{"compound": "O at the grain boundary of a Σ7 (321)[-111] symmetric tilt bicrystal of bcc W", "system": "interstitial impurity, 2.66 impurity atoms per nm²", "method": "LAK + Landauer transport", "remark": "the same calculation in r2SCAN missed its lab check on pure metals' clean boundaries; may not be converged", "impurity-induced excess boundary resistance (resistance × area) [fΩ m²]": 0.6, "RA product [fΩ m²]": 1.97, "mean electron reflectance [%]": 58.8, "area-normalised Landauer conductance, G/A [×10¹⁵ S/m²]": 0.2985}
{"compound": "the gas-phase dissociation CBrI2⁺ → CI2 + Br⁺", "method": "ωB97M-V//ωB97X-D3(BJ)", "remark": "not checked against measurements", "fragmentation energy at 0 K [eV]": 6.56}
{"compound": "Ti solute at the (10-12)[1-210] symmetrical tilt grain boundary in hcp Ru", "system": "segregation site: most compressed Ru, boundary area per solute atom = 0.69 nm²", "method": "DFT (r2SCAN)", "remark": "this method missed its lab check", "solute segregation energy, referenced to a substitutional site in bulk Ru (negative values favour segregation) [eV]": -0.23}
{"compound": "O interstitial in amorphous In-Zn-O (In:Zn = 5:1)", "system": "peroxide configuration when the defect charge is 0, one O coordinated to In at 2.11 and 2.17 Å, the other to In at 2.12 and 2.16 Å, Fermi energy at the conduction band edge, relative to ½O2", "method": "DFT (r2SCAN)", "remark": "a learned potential made the glass; not checked against measurements, and a related check on crystals missed; one site in one model", "E^f (q = 0) [eV]": 0.72}
{"compound": "gaseous CoCl2Br", "system": "name: bromodichlorocobalt", "method": "ωB97M-V without VV10//ωB97X-D3(BJ)", "remark": "not checked against measurements", "average static electronic dipole polarizability [Å³]": 13.4}
{"compound": "wurtzite AlN", "space_group": "P63mc", "system": "Ge on N's site, charge +1, spin 1, about Cs symmetry, nucleus: Al with 3 N at 1.86 to 1.88 Å and 1 Ge at 2.28 Å, 2.28 Å from the atom with the most spin", "method": "hybrid DFT (HSE06)", "remark": "the isotropic part lacks core polarization", "smallest-magnitude principal value of the ²⁷Al hyperfine tensor [MHz]": -2.53, "aluminum-27 A-tensor principal value ranked second by magnitude [MHz]": -3.26, "largest-magnitude principal value of the ²⁷Al hyperfine tensor [MHz]": 6.47}
{"compound": "wurtzite ZnO doped with Y (8.33% of cation sites), charge-compensated by cation vacancies (4.17% of cation sites)", "system": "cell and ions relaxed to zero stress, single Zn42Y4O48 SQS cell", "method": "DFT (r2SCAN)", "remark": "the same calculation in r2SCAN+rVV10 missed its lab check", "high-frequency dielectric constant perpendicular to the c axis": 4.18, "electronic contribution-only relative permittivity ε_∞,33, 3 ∥ c": 4.24}
{"compound": "elementary step star-C4(ads) → CCC(ads) + C(ads) on Mo(321)", "system": "star-C4: three bare carbon atoms around a fourth", "method": "RPBE//rev-vdW-DF2", "remark": "not checked against measurements", "ΔE of reaction with adsorbates at infinite separation [eV]": -1.26}